Calculated properties

| compound | case | functional | remark | quadrupole coupling C_Q of ¹¹⁵In [MHz] |
|---|---|---|---|---|
| InGaZnO4 (amorphous, low density, 4.75 g/cm³) | In atom (bonded to 6 O at 2.11 to 2.61 Å), quenched, defect-free, sample ID 8 | LAK on r2SCAN geometries | such values missed their lab check, which had only other elements; a learned potential made the glass | 285 |